Si3Ge:As (P-4m2, [As] = 7.5×10²⁰ cm⁻³, 6.25% of Ge sites), ordered alloy phase, periodic dopants in the neutral charge state, lattice vectors of the r2SCAN-relaxed undoped host
functional: r2SCAN meta-GGA
remark: not checked against measurements; rough, as the carriers share unlike valleys
average linear lattice strain if the cell were allowed to relax: -0.060 %
c-axis strain εc for an unconstrained cell: 0.027 %
lattice strain ε⊥c for an unconstrained cell: -0.104 %
solute lattice expansion coefficient (linear strain per solute number density): -0.80 Å³
calculated band gap change due to dopant-induced lattice strain alone: -0.011 eV